Relaxed structures from a DFT study of N on C's site at the Lomer edge dislocation in C (Fd-3m)

They can include metastable forms and reference structures, such as a clean host or a free molecule. Learned potentials proposed many of the starting structures, and made any amorphous part.

The defect in the dipole's cell (C559N, charge +1), relaxed in r2SCAN:
560
Lattice="12.608 -12.6352 -1.2587 12.6073 12.6352 1.2585 0 0 10.0687" pbc="T T T"
C 12.605 -11.273 -0.001
C 13.979 -10.379 -0.001
C 11.468 -10.336 -0.001
C 12.908 -7.666 -0.001
C 15.446 -7.687 -0.001
C 7.976 -7.567 -0.001
C 10.436 -7.631 -0.001
C 11.686 -6.758 -0.001
C 14.19 -6.77 -0.001
C 16.753 -6.781 -0.001
C 6.722 -6.734 -0.001
C 9.223 -6.74 -0.001
C 5.481 -4.229 0
C 7.963 -4.23 -0.001
C 10.399 -4.131 -0.001
C 12.866 -4.07 -0.001
C 15.412 -4.032 -0.001
C 18.017 -3.97 -0.001
C 20.641 -3.97 -0.001
C 6.722 -3.431 0
C 4.31 -3.303 0
C 9.135 -3.303 -0.001
C 11.558 -3.19 -0.001
C 14.064 -3.148 -0.001
C 16.649 -3.088 -0.001
C 22.009 -3.087 -0.001
C 19.329 -2.997 -0.001
C 5.922 -0.846 -0.001
C 7.522 -0.846 -0.001
C 0.98 -0.471 0
C 3.493 -0.545 -0.001
C 9.95 -0.545 -0.001
C 12.464 -0.472 -0.001
C 14.999 -0.424 -0.001
C 23.661 -0.425 -0.001
C 17.606 -0.31 -0.001
C 21.052 -0.31 -0.001
C 12.464 -12.16 1.258
C 14.064 -9.485 1.258
C 11.558 -9.443 1.258
C 12.866 -8.563 1.258
C 15.412 -8.6 1.258
C 10.399 -8.501 1.258
C 6.723 -5.899 1.258
C 9.223 -5.893 1.258
C 11.686 -5.875 1.258
C 14.19 -5.862 1.258
C 16.753 -5.852 1.258
C 19.329 -5.846 1.258
C 5.469 -5.065 1.258
C 7.976 -5.065 1.258
C 10.435 -5.001 1.258
C 12.908 -4.966 1.258
C 15.446 -4.945 1.258
C 18.034 -4.903 1.258
C 6.722 -2.623 1.258
C 4.376 -2.436 1.258
C 9.068 -2.437 1.258
C 11.468 -2.297 1.258
C 13.979 -2.253 1.258
C 16.583 -2.183 1.258
C 22.076 -2.183 1.258
C 19.33 -2.073 1.258
C 5.636 -1.673 1.258
C 7.808 -1.673 1.258
C 3.313 -1.433 1.258
C 10.13 -1.432 1.258
C 12.605 -1.359 1.258
C 15.14 -1.308 1.258
C 23.518 -1.308 1.258
C 17.773 -1.187 1.258
C 20.884 -1.188 1.258
C 5.166 1.19 1.258
C 8.277 1.19 1.258
C 2.532 1.311 1.258
C 10.911 1.311 1.258
C 13.446 1.362 1.258
C 15.921 1.436 1.258
C 22.738 1.434 1.258
C 18.243 1.677 1.257
C 20.415 1.676 1.258
C 6.722 2.076 1.258
C 3.975 2.186 1.258
C 9.469 2.186 1.258
C 12.072 2.255 1.258
C 14.583 2.3 1.258
C 16.982 2.44 1.258
C 21.675 2.439 1.258
C 19.329 2.626 1.258
C 5.426 4.906 1.258
C 8.016 4.906 1.258
C 10.605 4.948 1.258
C 13.143 4.969 1.258
C 15.616 5.005 1.258
C 18.076 5.068 1.258
C 6.721 5.849 1.258
C 9.298 5.854 1.258
C 11.861 5.863 1.259
C 14.365 5.876 1.259
C 16.828 5.896 1.258
C 15.653 8.505 1.259
C 10.638 8.604 1.259
C 13.185 8.569 1.258
C 14.493 9.446 1.258
C 11.986 9.488 1.258
C 12.605 -11.273 2.517
C 13.979 -10.379 2.516
C 11.468 -10.336 2.516
C 12.908 -7.666 2.516
C 15.446 -7.687 2.516
C 7.976 -7.567 2.516
C 10.436 -7.631 2.516
C 11.686 -6.758 2.516
C 14.19 -6.77 2.516
C 16.753 -6.781 2.516
C 6.722 -6.734 2.516
C 9.223 -6.74 2.516
C 5.482 -4.229 2.516
C 7.963 -4.23 2.516
C 10.399 -4.131 2.516
C 12.866 -4.07 2.516
C 15.412 -4.032 2.516
C 18.017 -3.97 2.516
C 20.641 -3.97 2.516
C 6.722 -3.431 2.517
C 4.31 -3.303 2.516
C 9.135 -3.303 2.516
C 11.558 -3.19 2.516
C 14.064 -3.148 2.516
C 16.649 -3.087 2.516
C 22.009 -3.087 2.516
C 19.329 -2.997 2.516
C 5.922 -0.846 2.517
C 7.522 -0.846 2.517
C 0.98 -0.471 2.516
C 3.493 -0.545 2.517
C 9.95 -0.545 2.516
C 12.464 -0.472 2.516
C 14.999 -0.424 2.516
C 23.661 -0.425 2.517
C 17.606 -0.31 2.516
C 21.052 -0.31 2.516
C 4.999 0.313 2.517
C 8.445 0.313 2.516
C 2.391 0.427 2.517
C 11.052 0.427 2.516
C 13.587 0.475 2.516
C 16.101 0.548 2.516
C 22.557 0.547 2.517
C 18.528 0.849 2.516
C 20.129 0.849 2.516
C 6.721 3 2.516
C 4.041 3.09 2.517
C 9.402 3.091 2.516
C 11.986 3.15 2.516
C 14.493 3.192 2.516
C 16.916 3.306 2.516
C 21.742 3.305 2.516
C 19.329 3.435 2.516
C 5.409 3.973 2.516
C 8.034 3.972 2.516
C 10.639 4.035 2.516
C 13.185 4.071 2.516
C 15.652 4.134 2.516
C 18.088 4.233 2.516
C 20.57 4.232 2.516
C 16.829 6.743 2.516
C 9.298 6.784 2.516
C 11.861 6.774 2.517
C 14.366 6.761 2.517
C 15.616 7.634 2.516
C 8.016 7.732 2.516
C 10.605 7.69 2.516
C 13.143 7.667 2.516
C 14.583 10.34 2.516
C 12.073 10.384 2.516
C 13.446 11.277 2.517
C 12.464 -12.16 3.775
C 14.064 -9.484 3.775
C 11.558 -9.443 3.775
C 12.866 -8.563 3.775
C 15.412 -8.6 3.775
C 10.399 -8.501 3.775
C 6.722 -5.899 3.775
C 9.223 -5.893 3.775
C 11.686 -5.875 3.775
C 14.19 -5.862 3.775
C 16.753 -5.852 3.775
C 19.329 -5.846 3.775
C 5.469 -5.065 3.775
C 7.976 -5.065 3.775
C 10.435 -5.001 3.775
C 12.908 -4.966 3.775
C 15.446 -4.945 3.775
C 18.034 -4.903 3.775
C 6.722 -2.623 3.775
C 4.376 -2.437 3.775
C 9.068 -2.437 3.775
C 11.468 -2.297 3.775
C 13.979 -2.253 3.775
C 16.583 -2.183 3.775
C 22.077 -2.183 3.775
C 19.33 -2.073 3.775
C 5.636 -1.673 3.775
C 7.808 -1.673 3.775
C 3.314 -1.433 3.776
C 10.13 -1.432 3.775
C 12.605 -1.359 3.775
C 15.139 -1.308 3.775
C 23.519 -1.31 3.777
C 17.773 -1.187 3.775
C 20.884 -1.188 3.775
C 5.166 1.19 3.775
C 8.277 1.19 3.775
C 2.532 1.311 3.775
C 10.911 1.311 3.775
C 13.446 1.362 3.775
C 15.921 1.436 3.775
C 22.738 1.435 3.775
C 18.243 1.677 3.775
C 20.415 1.676 3.775
C 6.722 2.076 3.775
C 3.975 2.186 3.775
C 9.469 2.186 3.775
C 12.072 2.256 3.775
C 14.583 2.3 3.775
C 16.982 2.44 3.775
C 21.675 2.439 3.775
C 19.329 2.626 3.775
C 5.426 4.906 3.775
C 8.016 4.906 3.775
C 10.605 4.948 3.775
C 13.143 4.969 3.774
C 15.616 5.005 3.775
C 18.076 5.068 3.775
C 6.721 5.849 3.775
C 9.298 5.854 3.775
C 11.861 5.864 3.774
C 14.365 5.876 3.774
C 16.828 5.896 3.775
C 15.653 8.505 3.774
C 10.638 8.604 3.774
C 13.185 8.57 3.775
C 14.493 9.446 3.774
C 11.986 9.487 3.775
C 12.605 -11.273 5.034
C 13.979 -10.379 5.034
C 11.468 -10.335 5.034
C 12.908 -7.666 5.034
C 15.446 -7.687 5.034
C 7.975 -7.567 5.034
C 10.435 -7.631 5.034
C 11.686 -6.758 5.034
C 14.19 -6.77 5.034
C 16.753 -6.781 5.034
C 6.722 -6.733 5.034
C 9.223 -6.74 5.034
C 5.481 -4.229 5.033
C 7.963 -4.23 5.034
C 10.399 -4.131 5.034
C 12.866 -4.07 5.034
C 15.412 -4.032 5.033
C 18.017 -3.97 5.033
C 20.642 -3.97 5.033
C 6.722 -3.431 5.034
C 4.311 -3.302 5.034
C 9.135 -3.303 5.034
C 11.558 -3.19 5.034
C 14.064 -3.148 5.033
C 16.649 -3.087 5.033
C 22.009 -3.087 5.034
C 19.329 -2.997 5.033
C 5.922 -0.846 5.034
C 7.522 -0.846 5.034
C 0.98 -0.471 5.034
C 3.494 -0.544 5.034
C 9.95 -0.545 5.034
C 12.464 -0.472 5.034
C 14.999 -0.424 5.033
C 23.66 -0.424 5.034
C 17.606 -0.31 5.033
C 21.052 -0.31 5.033
C 4.999 0.313 5.034
C 8.445 0.313 5.034
C 2.391 0.427 5.034
C 11.052 0.427 5.033
C 13.587 0.475 5.033
C 16.101 0.548 5.033
C 22.557 0.548 5.034
C 18.529 0.849 5.033
C 20.129 0.849 5.033
C 6.721 2.999 5.034
C 4.041 3.091 5.034
C 9.402 3.091 5.034
C 11.986 3.15 5.034
C 14.493 3.192 5.034
C 16.916 3.307 5.034
C 21.742 3.306 5.034
C 19.329 3.435 5.034
C 5.409 3.973 5.034
C 8.034 3.972 5.034
C 10.64 4.036 5.033
C 13.185 4.071 5.032
C 15.65 4.136 5.034
C 18.088 4.233 5.033
C 20.57 4.233 5.034
C 16.829 6.743 5.033
C 9.297 6.783 5.033
C 11.859 6.774 5.032
C 14.367 6.761 5.032
C 15.617 7.634 5.032
C 8.016 7.732 5.033
C 10.604 7.69 5.032
C 13.142 7.662 5.035
C 14.581 10.339 5.031
C 12.076 10.382 5.032
C 13.446 11.276 5.034
C 12.464 -12.16 6.292
C 14.064 -9.484 6.292
C 11.558 -9.443 6.292
C 12.866 -8.563 6.292
C 15.412 -8.6 6.292
C 10.399 -8.501 6.292
C 6.721 -5.899 6.292
C 9.223 -5.893 6.292
C 11.686 -5.875 6.292
C 14.19 -5.862 6.292
C 16.753 -5.852 6.292
C 19.33 -5.847 6.292
C 5.467 -5.064 6.292
C 7.975 -5.065 6.292
C 10.435 -5.001 6.292
C 12.908 -4.966 6.292
C 15.446 -4.945 6.292
C 18.035 -4.903 6.292
C 6.722 -2.623 6.292
C 4.377 -2.436 6.292
C 9.068 -2.437 6.292
C 11.468 -2.297 6.292
C 13.979 -2.253 6.292
C 16.583 -2.183 6.292
C 22.076 -2.183 6.292
C 19.33 -2.073 6.292
C 5.637 -1.673 6.292
C 7.808 -1.673 6.292
C 3.315 -1.431 6.292
C 10.131 -1.432 6.292
C 12.605 -1.359 6.292
C 15.139 -1.308 6.292
C 23.517 -1.308 6.292
C 17.773 -1.187 6.292
C 20.883 -1.187 6.292
C 5.166 1.19 6.292
C 8.277 1.19 6.292
C 2.532 1.311 6.292
C 10.911 1.311 6.292
C 13.446 1.362 6.292
C 15.921 1.435 6.292
C 22.738 1.435 6.292
C 18.243 1.676 6.292
C 20.415 1.676 6.292
C 6.722 2.075 6.292
C 3.975 2.186 6.292
C 9.469 2.186 6.292
C 12.072 2.255 6.292
C 14.583 2.299 6.292
C 16.982 2.44 6.292
C 21.675 2.439 6.292
C 19.329 2.626 6.292
C 5.426 4.906 6.292
C 8.015 4.906 6.292
C 10.602 4.948 6.294
C 13.143 4.967 6.292
C 15.617 5.006 6.295
C 18.076 5.068 6.292
C 6.721 5.849 6.292
C 9.298 5.854 6.292
C 11.866 5.865 6.288
C 14.359 5.88 6.289
C 16.828 5.896 6.292
C 15.654 8.504 6.29
C 10.638 8.603 6.29
C 13.185 8.577 6.278
C 14.496 9.446 6.297
C 11.983 9.485 6.299
C 12.605 -11.273 7.551
C 13.979 -10.379 7.551
C 11.468 -10.336 7.551
C 12.908 -7.666 7.551
C 15.446 -7.687 7.551
C 7.975 -7.567 7.551
C 10.435 -7.631 7.551
C 11.686 -6.758 7.551
C 14.19 -6.77 7.551
C 16.753 -6.781 7.551
C 6.722 -6.733 7.551
C 9.223 -6.74 7.551
C 5.481 -4.23 7.551
C 7.963 -4.23 7.551
C 10.399 -4.131 7.551
C 12.866 -4.07 7.551
C 15.412 -4.032 7.551
C 18.017 -3.97 7.551
C 20.642 -3.97 7.551
C 6.722 -3.431 7.551
C 4.311 -3.302 7.551
C 9.135 -3.303 7.551
C 11.558 -3.19 7.551
C 14.064 -3.148 7.551
C 16.649 -3.088 7.551
C 22.008 -3.087 7.55
C 19.329 -2.997 7.551
C 5.922 -0.846 7.551
C 7.522 -0.846 7.551
C 0.98 -0.471 7.551
C 3.494 -0.544 7.551
C 9.95 -0.545 7.551
C 12.464 -0.473 7.551
C 14.999 -0.424 7.551
C 23.66 -0.424 7.551
C 17.606 -0.31 7.551
C 21.052 -0.31 7.551
C 4.999 0.313 7.551
C 8.445 0.313 7.551
C 2.391 0.427 7.551
C 11.052 0.427 7.551
C 13.587 0.475 7.551
C 16.101 0.548 7.551
C 22.557 0.548 7.551
C 18.529 0.849 7.551
C 20.129 0.849 7.551
C 6.721 2.999 7.551
C 4.041 3.091 7.551
C 9.401 3.09 7.551
C 11.986 3.149 7.551
C 14.493 3.192 7.551
C 16.917 3.306 7.551
C 21.742 3.306 7.551
C 19.329 3.434 7.551
C 5.409 3.973 7.551
C 8.033 3.972 7.551
C 10.638 4.034 7.551
C 13.185 4.07 7.551
C 15.651 4.134 7.551
C 18.088 4.233 7.551
C 20.57 4.233 7.551
C 16.827 6.741 7.551
C 9.298 6.779 7.551
C 11.843 6.759 7.551
C 14.374 6.756 7.551
C 15.614 7.641 7.551
C 8.018 7.733 7.551
C 10.608 7.696 7.551
N 13.147 7.669 7.551
C 14.583 10.342 7.551
C 12.073 10.385 7.551
C 13.446 11.278 7.551
C 12.464 -12.16 8.809
C 14.064 -9.485 8.809
C 11.558 -9.443 8.809
C 12.866 -8.563 8.809
C 15.412 -8.6 8.809
C 10.399 -8.501 8.809
C 6.722 -5.899 8.809
C 9.223 -5.893 8.809
C 11.686 -5.875 8.809
C 14.19 -5.862 8.809
C 16.753 -5.852 8.809
C 19.329 -5.846 8.809
C 5.469 -5.065 8.81
C 7.976 -5.065 8.809
C 10.435 -5.001 8.809
C 12.908 -4.966 8.809
C 15.446 -4.945 8.809
C 18.034 -4.903 8.809
C 6.722 -2.623 8.809
C 4.376 -2.437 8.81
C 9.068 -2.437 8.809
C 11.468 -2.297 8.809
C 13.979 -2.253 8.809
C 16.583 -2.183 8.809
C 22.077 -2.183 8.809
C 19.33 -2.073 8.809
C 5.636 -1.673 8.81
C 7.808 -1.673 8.809
C 3.314 -1.433 8.808
C 10.13 -1.432 8.809
C 12.605 -1.359 8.809
C 15.14 -1.308 8.809
C 23.519 -1.31 8.807
C 17.774 -1.187 8.809
C 20.884 -1.188 8.809
C 5.166 1.19 8.809
C 8.277 1.19 8.809
C 2.532 1.311 8.81
C 10.911 1.311 8.809
C 13.446 1.362 8.809
C 15.921 1.435 8.809
C 22.738 1.435 8.809
C 18.243 1.676 8.809
C 20.415 1.676 8.809
C 6.722 2.075 8.809
C 3.975 2.186 8.809
C 9.469 2.186 8.809
C 12.072 2.255 8.809
C 14.583 2.299 8.809
C 16.982 2.44 8.809
C 21.675 2.439 8.809
C 19.329 2.626 8.809
C 5.426 4.906 8.809
C 8.015 4.906 8.809
C 10.602 4.947 8.807
C 13.143 4.967 8.809
C 15.616 5.006 8.806
C 18.076 5.068 8.809
C 6.721 5.849 8.809
C 9.298 5.854 8.81
C 11.866 5.865 8.814
C 14.359 5.88 8.813
C 16.828 5.896 8.81
C 15.654 8.505 8.812
C 10.637 8.603 8.811
C 13.185 8.576 8.824
C 14.497 9.446 8.805
C 11.983 9.485 8.803
C 4.999 0.313 10.068
C 8.445 0.313 10.068
C 2.391 0.427 10.068
C 11.052 0.427 10.068
C 13.587 0.475 10.068
C 16.101 0.548 10.068
C 22.557 0.547 10.067
C 18.529 0.849 10.068
C 20.129 0.849 10.068
C 6.721 3 10.068
C 4.041 3.09 10.068
C 9.402 3.091 10.067
C 11.987 3.15 10.068
C 14.493 3.192 10.068
C 16.916 3.307 10.067
C 21.742 3.305 10.068
C 19.329 3.435 10.068
C 5.409 3.973 10.068
C 8.034 3.973 10.068
C 10.64 4.035 10.068
C 13.185 4.071 10.069
C 15.65 4.136 10.068
C 18.088 4.233 10.068
C 20.57 4.232 10.068
C 16.829 6.743 10.068
C 9.297 6.783 10.068
C 11.859 6.773 10.07
C 14.367 6.761 10.07
C 15.617 7.634 10.07
C 8.016 7.732 10.068
C 10.603 7.69 10.069
C 13.142 7.662 10.067
C 14.581 10.339 10.07
C 12.075 10.382 10.069
C 13.446 11.276 10.068
